DFT results

We ran DFT (r2SCAN) on orthorhombic magnesium silicon nitride and found that its ρ_calc is 3.15 g cm⁻³, its E_compound − E_competing phases is -215 meV/atom and its atomization energy per atom is 5.36 eV per atom. When MgSiN2 (Pna21) is measured, the density is 3140 kg/m³ (ceramic, 300 K).